Within HISS, oxygen vacancy near the a-Al2O3/a-InGaZn4O7 interface (at a depth of 5.0 Å in amorphous InGaZn4O7 from interface 1, with 1 Ga and 3 Zn nearest neighbors) (remark: one site in one model; a metastable level in HSE06; includes a wider rearrangement of the stack; the same calculation in HSE06 missed its lab check) is found to have a (+1/0) charge transition level above the VBM of amorphous InGaZn4O7 of 1.72 eV.